| Compound | Space group | Functional | Density ρ [g/cm^3] | E_hull (compound itself excluded from the hull) [meV atom⁻¹] | Atomization energy per atom [eV per atom] | Density of states at the Fermi level [per eV per atom] |
|---|---|---|---|---|---|---|
| Ge9As2Te9 | R3m, no. 160 | r2SCAN+rVV10 | 5.89 | 16 | 3.31 | 0.08 |